compound & space group & method & result \\
\hline
Sr$_{8}$Bi$_{3}$AsI$_{4}$ & R$\bar{3}$m & r2SCAN+rVV10 & occupation n_6s per Bi atom 1.8; barycentre of the filled part of the Bi 6s band referenced to the valence band edge E$_{v}$ -9.45 eV; occupation n_6p per Bi atom 5.0; barycentre of the filled part of the Bi 6p band referenced to the valence band edge E$_{v}$ -0.80 eV; occupation n_4s per As atom 1.8; barycentre of the filled part of the As 4s band referenced to the valence band edge E$_{v}$ -9.19 eV \\
Ba$_{2}$ZnSb & Amm2 & r2SCAN+rVV10 & occupation n_5p per Sb atom 4.9; normalized first moment of the occupied Sb 5p projected density of states about E$_{F}$ -2.28 eV \\
BaC$_{8}$ & P6/mmm & r²SCAN & occupation n_5p per Ba atom 5.9; normalized first moment of the occupied Ba 5p projected density of states about E$_{F}$ -14.82 eV; occupation n_2p per C atom 3.0; normalized first moment of the occupied C 2p projected density of states about E$_{F}$ -7.84 eV \\
C$_{12}$H$_{17}$IO$_{3}$ & P2$_{1}$ & r2SCAN+rVV10 & occupation n_2p per C atom 2.8; barycentre of the filled part of the C 2p band referenced to the valence band edge E$_{v}$ -4.71 eV; occupation n_1s per H atom 0.7; barycentre of the filled part of the H 1s band referenced to the valence band edge E$_{v}$ -4.86 eV; occupation n_2p per O atom 4.6; barycentre of the filled part of the O 2p band referenced to the valence band edge E$_{v}$ -4.07 eV \\
MgNi$_{4}$Bi & F$\bar{4}$3m & r²SCAN & occupation n_3d per Ni atom 8.9; normalized first moment of the occupied Ni 3d projected density of states about E$_{F}$ -1.73 eV; occupation n_6s per Bi atom 1.8; normalized first moment of the occupied Bi 6s projected density of states about E$_{F}$ -11.68 eV; occupation n_6p per Bi atom 3.6; normalized first moment of the occupied Bi 6p projected density of states about E$_{F}$ -4.73 eV \\
Cr & Im$\bar{3}$m & r²SCAN & occupation n_3d per Cr atom 5.0; normalized first moment of the occupied Cr 3d projected density of states about E$_{F}$ -2.59 eV \\
PaPuCl$_{5}$ & P2$_{1}$/m & r2SCAN+rVV10 & occupation n_6d per Pa atom 1.8; barycentre of the filled part of the Pa 6d band referenced to the valence band edge E$_{v}$ -4.98 eV; occupation n_5f per Pa atom 2.0; barycentre of the filled part of the Pa 5f band referenced to the valence band edge E$_{v}$ -0.92 eV; occupation n_6d per Pu atom 1.4; occupation n_5f per Pu atom 5.5 \\
Cs$_{2}$CaMgP$_{2}$ & P$\bar{4}$m2 & r2SCAN+rVV10 & occupation n_5p per Cs atom 5.9; barycentre of the filled part of the Cs 5p band referenced to the valence band edge E$_{v}$ -9.16 eV; occupation n_3p per P atom 4.9; barycentre of the filled part of the P 3p band referenced to the valence band edge E$_{v}$ -0.68 eV \\
CaFe$_{2}$O$_{4}$ & Pmmn & r2SCAN+U & occupation n_3d per Fe atom 5.7; barycentre of the filled part of the Fe 3d band referenced to the valence band edge E$_{v}$ -6.03 eV; occupation n_2p per O atom 5.2; barycentre of the filled part of the O 2p band referenced to the valence band edge E$_{v}$ -2.95 eV \\
K$_{4}$Cd$_{2}$PbSn & Amm2 & r²SCAN & occupation n_3p per K atom 6.0; barycentre of the filled part of the K 3p band referenced to the valence band edge E$_{v}$ -15.39 eV; occupation n_4d per Cd atom 10; barycentre of the filled part of the Cd 4d band referenced to the valence band edge E$_{v}$ -9.02 eV; occupation n_6s per Pb atom 1.8; barycentre of the filled part of the Pb 6s band referenced to the valence band edge E$_{v}$ -8.11 eV \\
Na2Cd3(P2O7)2 & P-1 & r²SCAN & occupation n_4d per Cd atom 10; barycentre of the filled part of the Cd 4d band referenced to the valence band edge E$_{v}$ -5.92 eV; occupation n_3p per P atom 1.1; barycentre of the filled part of the P 3p band referenced to the valence band edge E$_{v}$ -5.09 eV; occupation n_2p per O atom 5.1; barycentre of the filled part of the O 2p band referenced to the valence band edge E$_{v}$ -2.72 eV \\
ZrPd2Pt8 & C2/m & r²SCAN & occupation n_4d per Zr atom 2.9; normalized first moment of the occupied Zr 4d projected density of states about E$_{F}$ -3.73 eV; occupation n_4d per Pd atom 9.3; normalized first moment of the occupied Pd 4d projected density of states about E$_{F}$ -2.65 eV; occupation n_5d per Pt atom 8.9; normalized first moment of the occupied Pt 5d projected density of states about E$_{F}$ -3.31 eV \\